Ti1 W3 (Ama2, No. 40); r2SCAN+SOC (remark: doubtful: it includes the strain energy of another functional's geometry); heat of formation: 0.08 eV atom⁻¹
Ba2 I2 O1 (Cmmm, No. 65); r2SCAN+D3(BJ) (remark: doubtful: it includes the strain energy of another functional's geometry); heat of formation: -2.42 eV atom⁻¹